With PET-OMat-S (machine-learned potential), we obtain for orthorhombic Lu$_2$S$_3$ [#62] (-2% uniaxial strain along [001]) a cell volume per atom of 20.2 Å³ per atom.

Calculations on trigonal AgInS$_2$ [#156] with PBEsol yield a lowest zone-center optical phonon frequency (negative if imaginary) of 30.69 cm⁻¹.

Calculations on CaSn4Se5 [R-3m] with r2SCAN yield a cell volume per atom of 27.3 Å³ per atom.

With AM05, we obtain for tetragonal Ti$_6$CoPt [#139] an electronic DOS in a window of about ±0.2 eV centered on the Fermi energy of 1.200 states/eV per atom.

Calculations on rhombohedral Cd$_3$Al$_2$Se$_6$ [#146] with r2SCAN yield a cell volume per atom of 27.7 Å³ per atom.

Calculations on trigonal Hf$_3$S$_5$Te [#156] with r2SCAN+D3(BJ) yield an electronic DOS in a window of about ±0.2 eV centered on the Fermi energy of 0.190 states/eV per atom.

With r2SCAN, we obtain for brannerite-type ZnV$_2$O$_6$ [#12] (+2% uniaxial strain along [001], other dimensions held) a nearest-neighbor distance averaged over all atoms of 1.752 Å, a shortest O–neighbor distance in the first coordination shell of 1.674 Å and a maximum first-shell bond length around oxygen of 1.847 Å.

With MACE-MPA-0 (machine-learned potential), we obtain for orthorhombic Ga$_2$BN$_3$ [#44] (at 5 GPa) a cell volume per atom of 9.2 Å³ per atom.